{"formula": "BaCuSn", "sg": "P63/mmc", "case": "neutral Sn vacancy, 24-atom cell, from the pure elements", "xc": "DFT-PBEsol", "defect formation energy [eV]": 1.93}